First-principles data

| formula | case | method | remark | stable charge across the gap of GaN [e] |
|---|---|---|---|---|
| a Si dangling bond (backed by three N) with added H near the interface of Si3N4 on GaN(1-100) | 5.0 Å into the amorphous Si3N4 from interface 2 | HISS | one site in one model; shallow levels aren't counted; a lower structure may be missing; a form with H as a separate proton is probably lower | 0.00 |
| O-on-N substitution close to the interface of a pseudomorphic Al0.25Ga0.75N layer on GaN(0001) | 3.4 Å into the Al0.25Ga0.75N from interface 1, the Ga face, (0001), of GaN against Al0.25Ga0.75N | TASK | one site in one model; shallow levels aren't counted | 1 |
| Ga-on-Al substitution close to the Al2O3/GaN(0001) heterointerface | amorphous Al2O3 on GaN(0001) (Ga face), interface no. 1, 1.7 Å from the interface into the Al2O3, site with 5 O nearest neighbours | HSE06 | one site in one model; shallow levels aren't counted; includes a wider rearrangement of the stack | 0.00 |